Calculated properties

formula, case, method, remark, defect level (+1/-1) above EV of a-Si3N4 [eV]
an N vacancy with added O near the interface of SiO2 on Si3N4, 1.8 Å into the amorphous Si3N4 from interface 1, r²SCAN, one site in one model; the same calculation in HSE06 missed its lab check, 1.81